- Mg14NbBi [P-6m2], neutral magnesium monovacancy (VMg) (next to 10 Mg and 2 Nb), 48-atom simulation cell: LDA density of states within about 0.4 eV of the Fermi level 0.514 states/eV per atom
- Cu6Se3SCl4 [R3]: GGA-PBEsol density of states within about 0.4 eV of the Fermi level 0.830 states/eV per atom, energy of mixing from Cu3Se2Cl2 and Cu3S2Cl2 in the I213 structure -0.455 meV/atom
- EuMg2Sb2 [P-3m1], As substituting for Sb, 25% As: HSE density of states within about 0.4 eV of the Fermi level 0.004 states/eV per atom, net spin moment of the cell 14 μB, largest spin moment on one atom 6.996 μB
- Ti2ZnSb3 [P-4m2], Cd substituting for Zn, 1 in 4: GGA-PBEsol density of states within about 0.4 eV of the Fermi level 0.645 states/eV per atom
- Cr4BC [Fdd2]: GGA-PBEsol density of states within about 0.4 eV of the Fermi level 0.780 states/eV per atom, energy of mixing from Cr2B and Cr2C in the Fddd structure -17.87 meV/atom
- Mg3LaAl8 [P3m1], substitutional germanium on the aluminum site (GeAl) (site 1 of 4), 12.5% Ge doping: r²SCAN density of states within about 0.4 eV of the Fermi level 0.416 states/eV per atom
- Ti4CrCN4 [R3m], substitutional lead on the titanium site (PbTi) (site 2 of 4), 1 in every 16 substituted: GGA-PBEsol density of states within about 0.4 eV of the Fermi level 0.411 states/eV per atom, spin polarisation near the Fermi level 2.96 %, net spin moment of the cell 8.317 μB, largest spin moment on one atom 1.991 μB
- V5Sn [Cmmm]: AM05 density of states within about 0.4 eV of the Fermi level 0.982 states/eV per atom
- TiMoB4 [P6/mmm], substitutional carbon on the boron site (CB), 1 in every 16 substituted: HSEsol density of states within about 0.4 eV of the Fermi level 0.281 states/eV per atom
- AuTlSb [Pna2_1], substitutional indium on the thallium site (InTl) (site 2 of 2), 1 in every 8 substituted: r2SCAN+SOC density of states within about 0.4 eV of the Fermi level 0.280 states/eV per atom
- Mo3Ge4Si2 [C2/m]: HSE density of states within about 0.4 eV of the Fermi level 0.088 states/eV per atom
- Ta4GaGeC2 [Amm2]: SOGGA density of states within about 0.4 eV of the Fermi level 0.385 states/eV per atom
- Au6In [P4/mmm], substitutional magnesium on the indium site (MgIn), 1 in every 4 substituted: HSE (remark: doubtful: the k-mesh, or the interpolation on it, may be too coarse) density of states within about 0.4 eV of the Fermi level 0.256 states/eV per atom
- spinel LiCo2O4, neutral cobalt on the lithium site (CoLi), 28-atom simulation cell: LDA density of states within about 0.4 eV of the Fermi level 0.800 states/eV per atom, spin polarisation near the Fermi level -34.95 %, net spin moment of the cell 5.789 μB, largest spin moment on one atom 2.360 μB
- Ta2N (ditantalum nitride) [P-31m]: LDA density of states within about 0.4 eV of the Fermi level 0.365 states/eV per atom
- SrRuGe3 [P6_3/mmc], neutral strontium monovacancy (VSr), 30-atom simulation cell: optB88-vdW density of states within about 0.4 eV of the Fermi level 0.470 states/eV per atom